## clean TiN(100) surface, reaction [C11H19O2]* + Ru(tmm)(CO)3 → [C11H19O2]Ru(tmm)(CO)2* + CO (Ru(tmm)(CO)3 = tricarbonyl(trimethylenemethane)ruthenium) at a full inhibitor layer of 2,2,6,6-tetramethyl-3,5-heptanedione (enol) (bound by Hthd → C11H19O2* + ½ H2; 1.7 per nm²), less one molecule per cell,, 1.78 nm² periodic slab model
rev-vdW-DF2//r²SCAN+rVV10 results
remark: not checked against measurements; a lower path may exist; a structure isn't fully relaxed; from a constrained structure, not a true saddle; its electronic state is in doubt
TS energy relative to separated reactants: 2.86 eV
energy barrier with respect to the adsorbed state: 3.85 eV

## bare Cu(111) slab, reaction HfCl4 → HfCl3* + Cl* at a full inhibitor layer of phenylphosphonic acid (bound by PhPO3H2 → PC6H6O3* + ½ H2; 4.7 per nm²), 1.48 nm² periodic slab model
r²SCAN+rVV10 results
remark: not checked against measurements; the inhibitors move aside, over an unknown barrier; the top may be a constrained point on the way into the layer
TS energy relative to separated reactants: 2.56 eV
ETS(inhibited) − ETS(uninhibited), each at its best site: 3.67 eV

## amorphous HfO₂ with 6.7×10¹⁴ OH/cm², reaction O-H* + Hf(NMe2)4 → O-Hf(NMe2)3* + HNMe2 (Hf(NMe2)4 = tetrakis(dimethylamido)hafnium) at a full inhibitor layer of pinacolborane (bound by HBpin + H* → BC6H12O2* + H2; 3.3 per nm²), less one molecule per cell,, 1.19 nm² periodic slab model
rev-vdW-DF2//r²SCAN+rVV10 results
remark: not checked against measurements; a surface atom is drawn up, over an unknown barrier; an unconfirmed saddle; one patch of a glass that a learned potential made
TS energy relative to separated reactants: 2.09 eV
energy barrier with respect to the adsorbed state: 2.92 eV
ETS(inhibited) − ETS(uninhibited), each at its best site: 3.76 eV

## bare W(110) slab, reaction ZrCp(NMe2)3 → C11H22N3Zr* + H* (by C-H scission; ZrCp(NMe2)3 = (cyclopentadienyl)tris(dimethylamido)zirconium) at a full inhibitor layer of butanethiol (bound by BuSH → C4H9S* + ½ H2; 6.1 per nm²), 1.48 nm² periodic slab model
optB88-vdW//r²SCAN+rVV10 results
remark: not checked against measurements; from a constrained structure, not a true saddle
TS energy relative to separated reactants: 6.39 eV
energy barrier with respect to the adsorbed state: 7.09 eV
ETS(inhibited) − ETS(uninhibited), each at its best site: 9.21 eV

## amorphous SiO₂ with 4.1×10¹⁴ OH/cm², reaction O-[C3H9Si]* + Ni(dmap)2 → O-Ni(dmap)* + [C3H9Si]dmap (Ni(dmap)2 = bis(1-dimethylamino-2-propoxo)nickel) at a full inhibitor layer of (dimethylamino)trimethylsilane (bound by SiMe3(NMe2) + H* → SiC3H9* + C2H7N; 2.8 per nm²), less one molecule per cell,, 1.45 nm² periodic slab model
HSE06-D3(BJ)//r²SCAN+rVV10 results
remark: not checked against measurements; one patch of a glass that a learned potential made; the slab has a lower form
TS energy relative to separated reactants: 1.97 eV
energy barrier with respect to the adsorbed state: 2.94 eV
energy of the separated products relative to the separated reactants: 1.48 eV

## bare Ru(0001), reaction Ru(EtCp)2 → C14H17Ru* + H* (by C-H scission; Ru(EtCp)2 = bis(ethylcyclopentadienyl)ruthenium) at a full inhibitor layer of (dimethylamino)dimethyl(octyl)silane (bound by SiMe2(nOct)(NMe2) → SiC12H28N* + ½ H2; 1.9 per nm²), less one molecule per cell,, 1.57 nm² cell
r²SCAN+rVV10 results
remark: not checked against measurements; the reference layer relaxed to a lower form
TS energy relative to separated reactants: -0.29 eV
energy barrier with respect to the adsorbed state: 0.96 eV
ETS(inhibited) − ETS(uninhibited), each at its best site: 2.00 eV
energy change of reaction from isolated reactants to adsorbed products: -1.17 eV